IrSb2 (space group Pnnm) by r2SCAN → shortest Ir–Sb distance 2.64 Å
tetragonal SrMn₂V₂O₈ (space group I4₁cd) by r2SCAN+U → net magnetic moment μ 0.0 μ_B/atom
monoclinic C₃H₂CuN₇ (space group P2₁/c) by r2SCAN+rVV10 → convex hull distance ΔE_hull 245 meV/atom, E_coh 4.90 eV per atom, crystallographic density D_x 2.59 g cm⁻³
tetragonal Ca₂IrPtN (space group P4/mmm) by r2SCAN → density of states at the Fermi level 0.28 per eV per atom